DFT results

DFT-r2SCAN predicts that KBa2Hf2SbO9 (P-3m1) has a crystal density of 7.42 g/cm3, an energy relative to the most stable decomposition products of -20 meV atom⁻¹ and a cohesive energy of 6.10 eV per atom.
DFT-r2SCAN predicts that chalcopyrite BeGeN2 has a crystal density of 4.95 g/cm3, an energy relative to the most stable decomposition products of 6 meV atom⁻¹ and a cohesive energy of 5.07 eV per atom.
r²SCAN+rVV10 predicts that Li5AuSb2 (R-3m, #166) has a magnetic moment of 0.0 μB per atom.
r²SCAN+rVV10 gives EuZnBi2 (I4/mmm) a volume per atom of 27 A^3/atom.
DFT-r2SCAN gives Pd2InBi2 (I4/mmm, #139) a volume per atom of 22 A^3/atom.
DFT-r2SCAN gives LaPd2Al3 (Cmcm, #63) a magnetic moment of 0.0 μB per atom.
DFT-r2SCAN gives LuNiGe (Pnma, #62) a calculated bandgap energy of 0.0 eV.
PBEsol with the coupling to phonons predicts that ScNi2P2 (I4/mmm, #139) has a linear specific heat coefficient of 4.11 mJ/(mol K²).
DFT-r2SCAN gives K3Pd4F12 (P4/mmm) a formation energy per atom of -2.0 eV per atom.
DFT-r2SCAN gives Cs3LuCl6 (I4/m, #87) a magnetic moment of 0.0 μB per atom.
DFT-PBE predicts that MgCrAs2 (I-42d, #122) has a crystal density of 3.85 g/cm3, an energy relative to the most stable decomposition products of 337 meV atom⁻¹, a cohesive energy of 2.92 eV per atom and an electronic density of states at the Fermi level N(EF) of 0.44 per eV per atom.
r²SCANh gives calcium ferrite-type strontium indate a formation energy per atom of -2.2 eV per atom.
DFT-r2SCAN predicts that BaLaCuGaO5 (Fmm2, #42) has a magnetic moment of 0.0 μB per atom.
DFT-PBE predicts that Rh3Ga (Pmmn, #59) has a calculated bandgap energy of 0.0 eV.
DFT-r2SCAN predicts that Pt11In5 (P2/m, #10) has a formation energy per atom of -0.5 eV per atom.
r²SCAN+U predicts that Li3Ni4SbO8 (C2/m, #12) has a formation energy per atom of -1.6 eV per atom.